| formula | space group | system | functional | remark | result |
|---|---|---|---|---|---|
| Si-N bond breaking by aqueous NH4⁺/HF2⁻ etchant in the Si nitride model cluster Si(NHSiH3)2(NH2)-NH2 | - | associative alternative to the most favorable pathway found, 1 M etchant as a preformed complex, 3 added explicit waters | LC-ωPBE-D3(BJ)/SMD//B3LYP-D4 | this method missed its lab check; ωB97M-V's Si-N barriers are far below those from measured etch rates | ΔG‡ at 25 °C (maximum rise in G from the reactants or any prior minimum) 29.9 kJ mol⁻¹ |
| gas-phase conversion of InF3 to InBrF2 via protonolysis by HBr with release of HF | - | - | collision theory for hard spheres 5 Å across | not checked against measurements; no saddle was found, and the real rate may be far lower | log10 of an upper bound on the high-pressure-limit rate coefficient in cm³ molecule⁻¹ s⁻¹ at 100 °C -9.5; log10 of an upper bound on the high-pressure-limit rate coefficient in cm³ molecule⁻¹ s⁻¹ at 200 °C -9.5; log10 of an upper bound on the high-pressure-limit rate coefficient in cm³ molecule⁻¹ s⁻¹ at 300 °C -9.4; log10 of an upper bound on the high-pressure-limit rate coefficient in cm³ molecule⁻¹ s⁻¹ at 400 °C -9.4 |
| amorphous ternary oxide containing gallium and zinc in a mole ratio of 1 to 1 | - | O atom (bonded to 2 Ga and 1 Zn; 2.64 Å from the defect) at an O vacancy (charge +2; the missing O was bonded to 2 Ga and 1 Zn; nearest metals Ga at 1.7 Å, Ga at 2.0 Å, Zn at 2.3 Å, Ga at 2.6 Å and Ga at 2.7 Å) | HSE06 on r²SCAN geometries | such values missed their lab check; a learned potential made the glass | ¹⁷O C_Q 5.91 MHz |
| the reaction Al(N(CH3)2)3Cl* → Al(N(CH3)2)3* + Cl* on Al/Ru-terminated RuAl(110) | - | - | r²SCAN+rVV10//rev-vdW-DF2 | the same calculation in rev-vdW-DF2 missed its lab check; the slab's lower magnetic state isn't used | E_a from the adsorbed reactant 0.52 eV |
| amorphous SiO2 with a surface OH density of 4.1 nm⁻² | - | reaction O-H* + O-Sn(OMe)3* → (O)2Sn(OMe)2* + MeOH (later ligand exchange; following O-H* + Sn(OMe)4 → O-Sn(OMe)3* + MeOH; the grafted Sn is bonded to one O and one OH of the surface), periodic cell with a 1.45 nm² cross section | rev-vdW-DF2//r²SCAN+rVV10 | not checked against measurements; one patch of a glass that a learned potential made | E(separated products) − E(initial state) 0.75 eV; energy of reaction to the separated products at the best site found 0.57 eV; energy of reaction to the adsorbed products, without desorption -0.02 eV; energy of desorption of the volatile reaction product 0.77 eV |
| amorphous In-Ga-Zn oxide (In:Ga:Zn = 2:3:1) | - | O atom (bonded to 3 Ga at 1.80 to 1.95 Å), defect-free, quenched sample 5 | HSE06 on r²SCAN geometries | such values missed their lab check; a learned potential made the glass | ¹⁷O C_Q 5.17 MHz |
| monoclinic HfO2 | P21/c | Lu on Hf's site next to Si on Hf's site, charge 0, spin 1/2, about C1 symmetry, nucleus: Lu with 7 O at 2.13 to 2.85 Å, part of the defect, 4.64 Å from the atom with the most spin | PBEsol on HSE06 geometries | a lower, rearranged state exists; the isotropic part lacks core polarization | isotropic ¹⁷⁵Lu hyperfine coupling a 11.7 MHz; anisotropic ¹⁷⁵Lu hyperfine constant b (A∥ = a + 2b) 3.75 MHz |
| non-crystalline Al2O3 on the (-201) plane of beta-phase Ga2O3 | - | Al atom (bonded to 2 F at 1.78 to 1.92 Å and 3 O at 1.78 to 1.83 Å; bonded to the added F; 0.6 Å into the amorphous Al2O3 from the interface) at an O vacancy with added 2 F (charge 0; 0.9 Å into the amorphous Al2O3 from the interface) in a stack | r²SCAN ΔSCF on HSE06 geometries | atoms' shifts narrowly missed their lab check; one small model of the interface; the glass has partly ordered; the frozen core made Al's shifts 12% off in test molecules | ΔE_B(Al 2p) referenced to the average line position inside the a-Al2O3 layer without the defect 0.48 eV |
| SeOF2(cr) | - | molecular crystal, space group Pca21, 4 formula units per primitive cell | r²SCAN-D4//rev-vdW-DF2 | the same calculation in rev-vdW-DF2 missed its lab check on differences between like compounds; the crystal's bond lengths may be wrong, to judge by measurements | ΔE_sub (static, no vibrations) 71.8 kJ mol⁻¹; sublimation enthalpy ΔH_sub at 298 K 67.1 kJ mol⁻¹; D4 dispersion contribution to the static sublimation energy 18.5 kJ mol⁻¹ |
| amorphous InGaZnO4 quenched at 3 K/ps | - | O atom (bonded to 1 In, 1 Ga and 1 Zn at 1.82 to 2.07 Å) (the higher in coupling of 2 such), melt-quench model no. 6, without defects | HSE06 on r²SCAN geometries | such values missed their lab check; a learned potential made the glass | ¹⁷O C_Q 6.05 MHz |
| first transition state in the aqueous cleavage of the Si-F bond of Si(OH)3-F by water | - | 6 further explicit waters, in pure water, associative path; at this point: Si-O forms | B3LYP-D4/C-PCM | - | Si–F distance to the leaving group 1.649 Å; magnitude of the imaginary wavenumber 123 cm^-1; length of the partially formed Si-O bond 2.205 Å; forming bond–leaving group bond angle 176 degrees |
| wurtzite ZnO | P63mc | Pb on Zn's site, neutral, 1e20 defects/cm³, averaged over directions | PBEsol (partly with r²SCAN force constants) + T-matrix and Boltzmann transport | the same calculation in r2SCAN missed its lab check | suppression of the phonon thermal conductivity at 300 K 47 %; additional thermal resistivity at 300 K 19 m K/kW |